DFT results

Q: What does r2SCAN give for La<sub>5</sub>PtIn<sub>2</sub> [No. 55]?
A: The optical absorption per unit volume of a small spherical particle in water between 400 and 700 nm is 25 μm²/μm³ and the optical absorption per unit volume of a small spherical particle in water between 700 and 1350 nm is 5.8 μm²/μm³.